Computed values

a mean-field microkinetic model on RPBE//rev-vdW-DF2 (worse than guessing on published processes) predicts that thermal ALD Rh on Rh(100), pulse sequence [RhCl(PF3)2]2 → O3 (doses: 10 Pa for 2 s then 100 Pa for 10 s, with 5 s purges) (remark: this model missed its lab check; saturation is unsure, as dense layers rebuild the surface; self-limited growth) has a net Rh growth per cycle (300 °C) of 0.72 atoms/nm².